Computed values

r²SCAN+rVV10 gives the band of the O-H stretch of hydrogen-bonded OH bonded to Si (one mode per cell) at the reacting site after the step O-Hf(OMe)3* → O-HfH(OMe)2* + H2C=O (earlier: Hf(OMe)4 monomer binds at O-H and loses OMe as MeOH) on α-cristobalite SiO2(101) with 4.9 single silanols per nm² (1.6 nm² cell) (remark: not checked against measurements; the product may have lower forms) an IR band intensity per simulation cell (electric field along the surface normal) of 280 km/mol.